Formula & System & Functional & Remark & Reaction energy (electronic) [eV] & Δ_rG at 200 °C, p_i = 1 bar for every gas [eV] & Δ_rG at 300 °C, p_i = 1 bar for every gas [eV] & Δ_rG at 400 °C, p_i = 1 bar for every gas [eV] \\
\hline
formation of solid ZrSi₂ from ZrBr₄(g), 2 SiHCl₃(g) and 4 H₂(g) with release of 4 HBr(g) and 6 HCl(g) & - & RPBE//rev-vdW-DF2 & this method missed its lab check, putting depositions too far uphill & 7.92 & 5.89 & 5.48 & 5.07 \\
the reaction 2 Co(iPr-amd)2(g) + SiCl4(g) → Co2Si(s) + 4 CH3CH(CH3)NC(CH3)NC(CH3)CH3(g) + 4 HCl(g) & iPr-amd: N,N'-diisopropylacetamidinate & r2SCAN+rVV10//rev-vdW-DF2 & this method missed its lab check, putting depositions too far uphill & 4.73 & -0.03 & -0.89 & -1.75 \\
reaction Zr(N(CH3)2)3Cp(g) + 4 AlH3(N(CH3)3)(g) → ZrAl3(s) + AlCp(g) + 4 N(CH3)3(g) + 3 CH3NCH2(g) + 15/2 H2(g) & - & RPBE//rev-vdW-DF2 & this method missed its lab check, putting depositions too far uphill & 3.02 & -4.21 & -5.55 & -6.90 \\
reaction 1/2 Al(CH3)3(g) + NiCl2(g) → Ni(s) + 1/2 Al(CH3)Cl2(g) + CH3Cl(g) & - & RPBE//rev-vdW-DF2 & this method missed its lab check, putting depositions too far uphill & -1.79 & -1.53 & -1.48 & -1.43 \\